Computed values

1. Ta_4/TiO2(110) (rutile, clean surface), unreacted with the surface: r²SCAN+rVV10 (remark: this method missed its lab check; rests on an intact structure that is metastable against reacting with the surface; depends on the slab's thickness) heaped or upright minus flat-lying energy difference 2.33 eV
2. Rh_6 on hydroxylated monoclinic HfO2(-111) (2.3 terminal, 2.3 bridging OH per nm²), unreacted with the surface: rev-vdW-DF2 (remark: the same calculation in r2SCAN+rVV10 missed its lab check) heaped or upright minus flat-lying energy difference -2.06 eV
3. a 4-atom Al cluster on bare C54-TiSi2(001), unreacted with the surface: PBEsol (remark: the same calculation in r2SCAN+rVV10 missed its lab check; the thin slab distorts; the surface is metastable, as it has a lower form) heaped or upright minus flat-lying energy difference 1.30 eV
4. In_4 cluster on the clean W-terminated WC(0001) surface, unreacted with the surface: RPBE (remark: the same calculation in r2SCAN+rVV10 missed its lab check; a larger cell may hold a lower, longer shape) heaped or upright minus flat-lying energy difference 1.05 eV
5. 6-atom In nanocluster on a single-layer 1T-HfS2 nanosheet, unreacted with the surface: HSE06+D3(BJ)//r²SCAN+rVV10 (remark: the same calculation in r2SCAN+rVV10 missed its lab check; a larger cell may hold a lower, longer shape; the program warned about an electronic state) heaped or upright minus flat-lying energy difference 0.49 eV
6. Mn3 on S-deficient monolayer MoS2 (freestanding, one S vacancy per 16 top S sites), unreacted with the surface: rev-vdW-DF2 (remark: the same calculation in r2SCAN+rVV10 missed its lab check; rests on an intact structure that is metastable against reacting with the surface; the flat form isn't level) heaped or upright minus flat-lying energy difference 0.33 eV
7. Ni_5 cluster on monolayer MoTe2, unreacted with the surface: r²SCAN+rVV10 (remark: this method missed its lab check; an atom lies within the surface; rests on an intact structure that is metastable against reacting with the surface; the flat form isn't level) heaped or upright minus flat-lying energy difference -0.30 eV
8. Fe_4/α-cristobalite SiO2(101), F coverage 4.9 per nm², unreacted with the surface: PBEsol (remark: the same calculation in r2SCAN+rVV10 missed its lab check; rests on an intact structure that is metastable against reacting with the surface) heaped or upright minus flat-lying energy difference -1.65 eV
9. a 5-atom Zn cluster on bare InP(110), unreacted with the surface: r²SCAN+rVV10 (remark: this method missed its lab check; the flat form isn't level) heaped or upright minus flat-lying energy difference 0.41 eV
10. Zn_n cluster (n = 4) on a 4H-SiC(0001) slab with all top Si atoms singly H-terminated, unreacted with the surface: rev-vdW-DF2 (remark: the same calculation in r2SCAN+rVV10 missed its lab check; a larger cell may hold a lower, longer shape) heaped or upright minus flat-lying energy difference -0.25 eV
11. a 5-atom Zn cluster on Rh(111), unreacted with the surface: PBEsol (remark: the same calculation in r2SCAN+rVV10 missed its lab check; a larger cell may hold a lower, longer shape) heaped or upright minus flat-lying energy difference 0.74 eV
12. tungsten cluster (n = 4) on a bare monoclinic-phase WO3(001) substrate, unreacted with the surface: r²SCAN+rVV10 (remark: this method missed its lab check; may include a change of the surface itself; an atom lies within the surface; rests on an intact structure that is metastable against reacting with the surface) heaped or upright minus flat-lying energy difference 0.33 eV
13. cluster of 4 gold atoms on adsorbate-free CoSi2(111) whose surface is a Si-Co-Si trilayer, unreacted with the surface: r²SCAN+rVV10 (remark: this method missed its lab check) heaped or upright minus flat-lying energy difference 0.60 eV
14. RuO2(110)-supported Ag_5 cluster (bare support), unreacted with the surface: PBEsol (remark: the same calculation in r2SCAN+rVV10 missed its lab check; the slab's magnetism may be an artefact) heaped or upright minus flat-lying energy difference -0.29 eV
15. Sb_6/β-Si3N4(10-10) with surface NH2 and NH densities of 4.5 and 4.5 nm⁻², respectively, unreacted with the surface: PBEsol (remark: the same calculation in r2SCAN+rVV10 missed its lab check; the flat form isn't level) heaped or upright minus flat-lying energy difference -1.21 eV
16. Zn_3 adsorbed on the (2×2) O(hcp)/Ru(0001) surface at 0.25 ML O coverage, unreacted with the surface: r²SCAN+rVV10 (remark: this method missed its lab check; the slab's magnetism may be an artefact) heaped or upright minus flat-lying energy difference 2.28 eV
17. a 3-atom Bi cluster on W(110), with half a layer of O in threefold hollows (2×1), unreacted with the surface: r²SCAN+rVV10 (remark: this method missed its lab check) heaped or upright minus flat-lying energy difference 1.50 eV
18. a 6-atom Sb cluster on monolayer 1T-PtSe2, unreacted with the surface: HSE06+D3(BJ)//r²SCAN+rVV10 (remark: the same calculation in r2SCAN+rVV10 missed its lab check; the flat form isn't level) heaped or upright minus flat-lying energy difference -1.67 eV
19. NiAl(110)-supported Fe_5 cluster (bare support), unreacted with the surface: RPBE (remark: the same calculation in r2SCAN+rVV10 missed its lab check) heaped or upright minus flat-lying energy difference -0.04 eV
20. cluster of 5 Sn atoms on the 2×1-reconstructed Si(100) surface with one H adsorbed on each dimer atom, unreacted with the surface: PBEsol (remark: the same calculation in r2SCAN+rVV10 missed its lab check; rests on an intact structure that is metastable against reacting with the surface; the flat form isn't level) heaped or upright minus flat-lying energy difference -1.18 eV
21. a 3-atom Sn cluster on monolayer MoSe2, unreacted with the surface: rev-vdW-DF2 (remark: the same calculation in r2SCAN+rVV10 missed its lab check) heaped or upright minus flat-lying energy difference 0.17 eV
22. a 3-atom Mg cluster on TiN(111), with a full layer of NH in the places of the next N, unreacted with the surface: RPBE (remark: the same calculation in r2SCAN+rVV10 missed its lab check; an idealized termination) heaped or upright minus flat-lying energy difference 0.38 eV
23. a 4-atom Zn cluster on Co(0001), unreacted with the surface: RPBE (remark: the same calculation in r2SCAN+rVV10 missed its lab check; a larger cell may hold a lower, longer shape) heaped or upright minus flat-lying energy difference 0.46 eV
24. Ni4 on θ-TaN(0001) terminated by a full NH layer in place of the next N, unreacted with the surface: RPBE (remark: the same calculation in r2SCAN+rVV10 missed its lab check; rests on an intact structure that is metastable against reacting with the surface; the flat form may be barely stable, or a saddle; an idealized termination) heaped or upright minus flat-lying energy difference -0.61 eV
25. 4-atom Zn nucleus on a Ta(110) substrate, unreacted with the surface: PBEsol (remark: the same calculation in r2SCAN+rVV10 missed its lab check) heaped or upright minus flat-lying energy difference 0.92 eV